First-principles data

Within r2SCAN meta-GGA, Co3In (space group P63/mmc) is found to have a formation energy of 0.20 eV per atom.
Within r²SCAN+U, Fe3VO7 (space group R3m, No. 160) is found to have a formation energy of -1.88 eV per atom.